GGA-PBEsol gives the band of the O-H stretch of hydrogen-bonded OH bonded to Si (the higher in wavenumber of 2 such; one mode per cell) at the reacting site after the step Mg-O-H* + Hf(NMe2)4 → Mg-O-Hf(NMe2)3* + HNMe2 (earlier: MgCp2 binds at O-H and loses Cp as CpH, then H2O replaces the grafted group's Cp with OH, releasing CpH) on hydroxylated α-cristobalite SiO₂(101) (single silanols, 4.9 OH/nm²) (cell covering 1.6 square nanometres) (remark: not checked against measurements; the product may have lower forms) an infrared intensity (per cell, field normal to the surface) of 21 km/mol.